Computed values

crystal, symmetry, method, compression modulus [GPa]
antiperovskite Sc₃AlC, Pm3̄m, r2SCAN meta-GGA, 105
Si7Ge4Sn3, Cm, PET-OMat-S (machine-learned potential), 62